Compound, Symmetry, System, Functional, Remark, Result
amorphous In-Zn oxide (In:Zn = 1:3), -, "Zn atom (bonded to 4 O; 3.56 Å from the defect) at two interstitial H from a split H2 (charge 0; as one H on metal and a hydroxyl; the metals nearest to either H are Zn at 1.6 Å, Zn at 2.3 Å, Zn at 2.4 Å, Zn at 2.4 Å and Zn at 2.6 Å)", r2SCAN, such values missed their lab check; a learned potential made the glass, quadrupole coupling C_Q of ⁶⁷Zn -14.5 MHz; field-gradient asymmetry η 0.69
(111)-stacked superlattice of perovskite-structured CaTiO3 and CaHfO3, -, "1/1 cation-plane stacking, zero stress, P21/c symmetry", r2SCAN+rVV10, not checked against measurements, largest displacement of O from its ideal site 0.53 Å
"step CCHCHCHCHCC* → CHCHCHC* + CHCC* on the θ phase of CuAl2, (101) facet, Al/Cu-terminated", -, -, r2SCAN+rVV10//rev-vdW-DF2, "the same calculation in rev-vdW-DF2 missed its lab check; the surface itself rearranges; the barrier may be far too high, as the path may not begin at the reactant's lowest pose", activation barrier from the adsorbed reactant 1.20 eV
alpha-alumina, R-3c, "Re_Al center, charge +2, spin 1, about C1 symmetry, nucleus: Al with 6 O at 1.84 to 1.96 Å, 3.33 Å from the atom with the most spin, the higher in axial coupling's size of 2 such", r2SCAN on HSE06 geometries, -, quadrupole coupling eQVzz/h of ²⁷Al -1.81 MHz; net spin on the atom (in its Voronoi cell) 0.007 electrons
Al(CH3CH(CH2)CH3)3 adsorbed on Al/Ni-terminated NiAl(110) precovered with 1.2 iPr-amd per nm², -, "1.64 nm² cell, iPr-amd: N,N'-diisopropylacetamidinate", rev-vdW-DF2, "a rough estimate, and no saddle; the path's top lies elsewhere", "energy to press the molecule through the layer, relative to the gas 1.23 eV"
gas-phase dissociative electron attachment e⁻ + TeMe(NEt2) → TeMe + NEt2⁻, -, -, PBE0-D3(BJ)//ωB97X-D3(BJ), not checked against measurements, thermochemical threshold energy at 0 K 1.01 eV
MgZn3Se4, P-43m, "Ru on Mg's site, an ordered alloy", r2SCAN with HSE06 band edges, such peaks were too low in GaN, emission peak if radiative (electron capture at charge +2) 1.56 eV
non-crystalline Ga-Zn oxide of metal composition Ga:Zn = 1:5, -, nearest metal to an H on metal at interstitial H (charge -1), r2SCAN ΔSCF, "not checked against measurements; a learned potential made the glass; without the cell's charged background, about 0.2 eV higher per unit of positive charge; some sites include a lasting rearrangement of the glass; most sites probably have a lower form", "core-level Zn 2p binding-energy shift (relative to its element's mean in the defect-free film, mean over 26 sites where that is Zn) 0.03 eV; core-level Zn 2p binding-energy shift (relative to its element's mean in the defect-free film, lowest of 26 sites where that is Zn) -0.49 eV; core-level Zn 2p binding-energy shift (relative to its element's mean in the defect-free film, highest of 26 sites where that is Zn) 0.48 eV; core-level Zn 2p binding-energy shift (relative to its element's mean in the defect-free film, mean over the 23 sites where it's bonded to 3 O and 1 H) 0.08 eV; core-level Zn 2p binding-energy shift (relative to its element's mean in the defect-free film, mean over the 3 sites where it's bonded to 4 O and 1 H) -0.33 eV"
bare W(110), -, "C atom (in C5H5Co; bonded to H, 2 C and Co; one of 5 alike) of the adsorbed product of the step Co(C5H5)(CO)* → Co(C5H5)* + CO* (earlier: CoCp(CO)2 dissociates at its bond to CO), coverage 0.88 per nm²", r2SCAN on r2SCAN+rVV10 geometries, the product may have lower forms, "Bader charge of C (ground state) -0.17 e; Bader charge of C (with the core hole, counting its charge) -1.24 e; adsorbate's gain of Bader electrons with the core hole (which overstates the charge transfer) 0.77; range of the initial-state C 1s shifts over the like atoms (highest less lowest) 0.10 eV"
α-cristobalite SiO2(101) with 4.9 single silanols per nm², -, "surface O atom (bonded to Si, and to Sb of the adsorbate; 0.4 Å below the adsorbate-free surface's top heavy atom) beside the adsorbed product of the step O-Sb(OEt)2* + Te(SiMe3)2 → O-Sb(OEt)(Te(SiMe3))* + SiMe3(OEt) (earlier: Sb(OEt)3 binds at O-H and loses OEt as EtOH), coverage 0.61 per nm²", r2SCAN+rVV10, the product may have lower forms, bond length O-Si 1.60 Å; bond length O-Sb (to the adsorbate) 1.95 Å
"OH⁻ attack on Zn(OH)(H2O)2–OSn(OH)3 with Zn–O bond rupture in water (molecular model of indium, gallium, zinc or tin oxides such as IGZO or ITO)", -, "reactants plus 3 explicit H2O, etchant conc. 1 M, hydrolysis route", LC-ωPBE-D3(BJ)/SMD//B3LYP-D4, "this method missed its lab check; the metal has fewer neighbors than in many solids, so may react far more easily than its film; the metal may hold too few waters; ωB97M-V's barriers on metals are below measured ones; forms with a further bridge, which can be much lower, were left out", "Gibbs energy barrier at 25 °C (largest rise from the reactants or any minimum reached first) 42.2 kJ/mol; log10 of the Eyring rate per bond in s⁻¹ (25 °C, 1 mol/L of etchant) 5.4"
C-type scandium oxide, -, "nearest-neighbor N_O–H_i pair, minimum-energy configuration at every charge state", r2SCAN, not checked against measurements, lowest principal value of the elastic dipole (positive if it expands the crystal) (charge 0) 1.6 eV; middle principal value of the elastic dipole (positive if it expands the crystal) (charge 0) 3.2 eV; highest principal value of the elastic dipole (positive if it expands the crystal) (charge 0) 6.4 eV
CHCCHCO on the (100) surface of rhodium, -, -, rev-vdW-DF2, -, zero-point energy change on adsorption 0.02 eV; net Bader charge on the adsorbate -0.60 e; work function change on adsorption (one adsorbate per 1.16 nm²) -0.06 eV; highest harmonic wavenumber of the adsorbate 3007 cm-1
ferroelectric orthorhombic hafnium oxide, -, "Ti_Hf center, charge +2, spin 1, about C1 symmetry, nucleus: O with 1 Ti at 1.91 Å and 2 Hf at 2.23 to 2.54 Å, 2.78 Å from the atom with the most spin", DD-PBE0 on HSE06 geometries, "a lower, rearranged state exists; the electron may be partly the host's own", isotropic ¹⁷O hyperfine coupling a -23.6 MHz; axial ¹⁷O hyperfine coupling b (A∥ = a + 2b) -37.6 MHz; quadrupole coupling eQVzz/h of ¹⁷O -7.06 MHz; net spin on the atom (in its Voronoi cell) 0.476 electrons
CHCC* → CH* + C2* on Si/Ti-terminated Ti5Si3(0001), -, -, harmonic transition-state theory on optB88-vdW//rev-vdW-DF2, the same calculation in rev-vdW-DF2 missed its lab check on barriers; the program warned about an electronic state, log10 of the forward rate constant in s⁻¹ (200 °C) -1.2; log10 of the forward rate constant in s⁻¹ (300 °C) 1.3; log10 of the forward rate constant in s⁻¹ (400 °C) 3.1
MgO (magnesium oxide), -, "Ag_Mg center, total magnetization (μB): 1 for q = 0, 0 for q = -1", HSE06, -, mass-weighted displacement ΔQ between the charge states (0/-1) 1.42 amu^½ Å; largest displacement of an atom between the charge states (0/-1) 0.13 Å
Sb diffusion along the Σ5(210)[001] STGB in fcc Ir, -, -, RPBE, the same calculation in r2SCAN missed its lab check, "activation energy including any defect formation (along [001]) 2.26 eV; activation energy including any defect formation (along [1-20]) 2.56 eV; activation energy in the easiest direction minus the bulk's -1.25 eV; activation energy in the easiest direction minus the bulk's, plus the segregation energy -2.42 eV"
reaction Zr(Cp)* → Zr(cyclo[CCHCHCHCH])* + H* on Al-terminated D023-ZrAl3(110), -, -, RPBE//rev-vdW-DF2, -, activation barrier from the adsorbed reactant 1.98 eV
aqueous cleavage of the Si-C bond of Si(OH)F2-CH2SiH3 (a cluster model of SiC or SiCO) by HF with H3O⁺, -, "3 more waters included explicitly, 1 mol dm⁻³ etchant with its components already associated, proceeds associatively", ωB97M-V/C-PCM//B3LYP-D4, this method missed its lab check, "Gibbs energy barrier at 25 °C (largest rise from the reactants or any minimum reached first) 147.9 kJ/mol; log10 of the Eyring rate per bond in s⁻¹ (25 °C, 1 mol/L of preassociated etchant) -13.1"
gaseous HfClBr2, -, name: dibromochlorohafnium, G0W0@ωB97X-D3(BJ)//ωB97X-D3(BJ), not checked against measurements, "binding energy of occupied level 1 (counted from the highest, with levels of like energy grouped) 7.9 eV; binding energy of occupied level 2 (counted from the highest, with levels of like energy grouped) 11.2 eV; binding energy of occupied level 3 (counted from the highest, with levels of like energy grouped) 11.6 eV; binding energy of occupied level 4 (counted from the highest, with levels of like energy grouped) 12.1 eV; binding energy of occupied level 5 (counted from the highest, with levels of like energy grouped) 12.6 eV; binding energy of occupied level 6 (counted from the highest, with levels of like energy grouped) 12.7 eV"
surface reaction CH3CH2OH_ads → CH3CH2O_ads + H_ads on Ru(0001) with 9.8 × 10¹⁴ cm⁻² of preadsorbed CO, -, supercell area of 1.02 nm², RPBE//rev-vdW-DF2, "the barrier may be too high, as the path starts above the reactants' lowest state; the reactant is unbound in this method, so this means little", activation barrier from the adsorbed reactant 1.24 eV
the third transition state in the aqueous cleavage of the Si-N bond of Si(NH2)F2-NHSiH3 (a cluster model of silicon nitride) by OH⁻ with N(CH3)4⁺, -, "3 further explicit waters, etchant at 1 mol/L, its parts already together, associative path; at this point: Si-N breaks and H transfer", B3LYP-D4/C-PCM, -, Si-N distance (bond to the leaving group) 2.372 Å; magnitude of the imaginary frequency 254 cm-1
β-silicon nitride, P63/m, "Fe_Si center, minimum-energy configuration at every charge state", HSE06, the spin is unsure; not checked against measurements, relaxation volume (charge 0) 7.5 Å³
sinoite (disilicon dinitride oxide), -, "nearest-neighbor B_Si–F_O pair, charge -1, spin 1/2, about C1 symmetry, nucleus: F with 1 Si at 1.69 Å, part of the defect, 1.69 Å from the atom with the most spin", HSE06, this charge is never the stable one, net spin on the atom (in its Voronoi cell) 0.116 electrons; net s spin on the atom (in its PAW sphere) 0.006 electrons; net p spin on the atom (in its PAW sphere) 0.073 electrons